DFT results

According to PBEsol, arsenic at the germanium position (site 3 of 7) in orthorhombic ordered Sn$_{0.3125}$Ge$_{0.6875}$ (Pmm2, no. 25) (9.09% As doping) has a lattice parameter a of 4.276 angstrom, a b lattice parameter of 16.86 angstrom, a unit-cell parameter c of 5.925 angstrom, an average distance from the impurity site to the 4 nearest atoms of 2.601 angstrom and a ΔV$_{atom}$/V$_{atom}$ of 1.177 %.